| crystal | symmetry | system | functional | remark | maximum zone-center phonon frequency (no LO-TO splitting) [1/cm] |
|---|---|---|---|---|---|
| monoclinic F₈Sn₂Zr | C2/m, #12 | - | rVV10 | without LO-TO splitting | 566 |
| trigonal Ga₃InSeTe₃ | P3m1, #156 | - | r2SCAN+D3(BJ) | without LO-TO splitting | 289 |
| GaAl3P2Sb2 | R3m | +3.6% shear strain between [11-20] and [1-100] | PET-MAD-S 1.6 (machine-learned potential) | without LO-TO splitting | 433 |
| MgCuPdAu | Pmmm | - | PET-OMAD-S (machine-learned potential) | without LO-TO splitting | 282 |